single Cu adatom on the Mo(110) surface whose outermost layer is one-quarter Zr
functional: r2SCAN+rVV10
remark: the added element's arrangement is assumed
distance to the closest Mo atom at the energetically most favorable site: 2.57 Å
zad − z_top(clean) at the lowest-energy site: 1.57 Å
Bader charge at the most stable site: -0.39 e
adatom spin moment magnitude (Hirshfeld) at the preferred adsorption site: 0.00 μ_B